Compound; Space group; System; Functional; Remark; Result
Ta2Co2AlSb; I-42d, no. 122; (1 1 0) slab, film thickness 10.2 Å; optPBE-vdW; -; workfunction 4.48 eV
SrRh4Ga6; P-6m2, no. 187; neutral interstitial Rh, relative to the pure elements, supercell of 33 atoms; HSE06 hybrid DFT; doubtful: it includes the strain energy of another functional's geometry; energy of formation 1.36 eV